First-principles data

Task: estimate the r2SCAN meta-GGA result for bulk diffusion of Pd in Ru (remark: this method missed its lab check).
Answer: energy of the substitutional Pd above the most stable state of Pd there 0.00 eV and energy of the pair of substitutional Pd and a vacancy on Ru sites above the most stable state of Pd there 2.60 eV